Crystal	Space group	System	experiment	Method	Remark	Result
SrTl	Pm-3m	+1.2% biaxial strain in the (001) plane	-	PBEsol	-	ρ 7.326 g/cm^3; mean NN distance 3.503 Å; minimum first-shell coordination distance d_min of Tl 3.503 Å; maximum first-shell bond length around thallium 3.503 Å; (001) out-of-plane strain -0.818 %
NbWMo2S8	Pmm2, no. 25	uniaxial strain ε = -3% along [100]	-	r²SCAN	doubtful	density of states within about 0.4 eV of the Fermi energy 0.223 states/eV per atom
ordered CsAuI1.5Cl1.5	Fmm2, no. 42	uniaxial strain ε = +2.4% along [001]	-	HSE06@PBE	doubtful: the k-points may have missed a band edge, or a crossing of bands	calculated VBM–CBM gap 1.0 eV
titanium dioxide	Fd-3m, no. 227	(110) plane strained biaxially by -0.75%	unstrained TiO2 (anatase, I41/amd): electron mass 1 m_e (smallest effective mass, slightly oxygen-deficient)	PBE	-	average electron effective mass 0.91 mₑ
Bi2SbTe3	P-3m1	-	-	PBE	-	calculated VBM–CBM gap 0.0 eV
CrN	I4/mmm	+2% uniaxial strain along [001], other dimensions held	-	revPBE	-	total magnetic moment per atom 0.0 μB/atom
ordered InP0.5As0.5	P-4m2, no. 115	uniaxial strain ε = +1.5% along [001]	-	r²SCAN	-	strain energy 1.011 meV/atom; applied uniaxial stress (σ > 0 for tension) 0.870 GPa
SnZnO2	P4mm	-	-	SevenNet-l3i5+D3(BJ) (machine-learned potential)	doubtful: the cell is unstable against strain in DFT	elastic tensor component C11 98.25 GPa; elastic tensor component C12 75.38 GPa; elastic tensor component C13 7.90 GPa; elastic tensor component C33 15.99 GPa; elastic tensor component C44 -4.05 GPa
zinc blende Sn0.5Ge0.5	-	at a pressure of 3 GPa	-	AM05	-	total DOS at the Fermi energy 0.026 states/eV per atom
CaMgSnO4	I4mm, no. 107	-	-	PBEsol	doubtful	orientationally averaged effective hole mass (harmonic average) 1.302 mₑ
trirutile magnesium tantalate	-	uniaxial strain ε = +2.4% along [001]	-	PBEsol	-	average transverse strain -0.699 %
half-Heusler titanium cobalt antimonide	-	at a pressure of 2 GPa	-	B3LYP	-	calculated direct band gap 2.945 eV
MgSnO2	I4mm, no. 107	-	-	LDA	-	E_f -2.1 eV/atom
cesium thallium trichloride	Fm-3m, no. 225	-	-	LDA	-	orientationally averaged effective hole mass (harmonic average) 0.582 mₑ
CaCd2As2	P-3m1, no. 164	-	-	GW (G0W0 from PBE)	-	calculated VBM–CBM gap 0.7 eV
BaSnN3	Pm-3m, no. 221	at a pressure of 1.5 GPa	-	PBE	-	minimum optical phonon frequency ω_min at the Γ point (imaginary modes negative) 117.8 cm⁻¹